Simulation summary

A surface Hf atom (bonded to 5 O, and to C of the adsorbate; 0.8 Å below the adsorbate-free surface's top heavy atom) beside intact adsorbed AlMe3 on bare monoclinic-phase HfO2 (001) substrate (0.95 nm⁻² coverage) was studied in HSE06 ΔSCF on r2SCAN+rVV10 geometries (remark: its lab check passed, but had no case like this; the surface is metastable, as it has a lower form; its calibration, in a metal, may not carry over; at best metastable, as a reacted form is lower; less sure for a transition metal in a compound), where its Hf 4f7/2 core-level binding energy (CLBE, from the surface's pre-adsorption vacuum level, aligned to one measured peak) equals 22.22 eV.